According to DFT-r2SCAN, WMoN [P2/m] has a shortest distance from W to its first shell of neighbours of 2.140 Å and a longest distance from W to its first shell of neighbours of 2.153 Å.
At the DFT-PBE level, Nb3W3C5 [Cm] shows a shortest distance from W to its first shell of neighbours of 2.059 Å and a longest distance from W to its first shell of neighbours of 2.210 Å.
According to PBE+D3(BJ), WMoS2Se2 [Cm] has a shortest distance from W to its first shell of neighbours of 2.394 Å and a longest distance from W to its first shell of neighbours of 2.533 Å.
At the DFT-PBEsol level, HfWO5 [Pm] shows a shortest distance from W to its first shell of neighbours of 1.792 Å and a longest distance from W to its first shell of neighbours of 2.073 Å.